{"formula": "Au2Ga2Sb", "sg": "P6_3/mmc, no. 194", "case": "neutral antimony vacancy defect, calculated in a cell of 30 atoms", "xc": "r²SCAN", "electronic DOS in a window of about ±0.4 eV centered on the Fermi energy [states/eV per atom]": 0.338}
{"formula": "SnMoSe3Te", "sg": "P3m1, no. 156", "case": "substitutional iodine impurity at the tellurium site, 1-in-4 replacement", "xc": "rVV10", "electronic DOS in a window of about ±0.4 eV centered on the Fermi energy [states/eV per atom]": 0.450}
{"formula": "Sc8PdCu2", "sg": "C2/m", "case": "Ag substituting for Cu, 12.5% Ag", "xc": "HSE12", "electronic DOS in a window of about ±0.4 eV centered on the Fermi energy [states/eV per atom]": 0.505}
{"formula": "SrRh2Sn2", "sg": "Cmme, no. 67", "case": "substitutional indium impurity at the tin site (5-fold site), 1-in-12 replacement", "xc": "r²SCAN", "electronic DOS in a window of about ±0.4 eV centered on the Fermi energy [states/eV per atom]": 0.514}
{"formula": "Sc2RhGa8", "sg": "P4/mmm, no. 123", "case": "neutral gallium vacancy defect (site 1 of 3), calculated in a cell of 33 atoms", "xc": "HISS", "electronic DOS in a window of about ±0.4 eV centered on the Fermi energy [states/eV per atom]": 0.249}
{"formula": "Ba2CaPd3Bi4", "sg": "P-4m2, no. 115", "case": "neutral palladium vacancy defect (5-fold site), calculated in a cell of 30 atoms", "xc": "PBEsol", "electronic DOS in a window of about ±0.4 eV centered on the Fermi energy [states/eV per atom]": 0.497}
{"formula": "Ti8CN4", "sg": "P-4m2, no. 115", "case": "substitutional manganese impurity at the titanium site (site 1 of 4), 1-in-16 replacement", "xc": "HISS", "remark": "doubtful: the cell isn't fully relaxed", "electronic DOS in a window of about ±0.4 eV centered on the Fermi energy [states/eV per atom]": 0.266, "spin polarisation of the electronic states near the Fermi level [%]": -5.77, "total spin magnetic moment of the cell [μB]": 3.485, "maximum site-projected spin moment [μB]": 4.032}
{"formula": "hexagonal TaB2", "case": "substitutional antimony impurity at the tantalum site, doped with 12.5% antimony", "xc": "HSE06", "electronic DOS in a window of about ±0.4 eV centered on the Fermi energy [states/eV per atom]": 0.278}